Calculated properties

Ge₂S₃Se₃Sn in #156 by HSE06 => theoretical bandgap 0.53 eV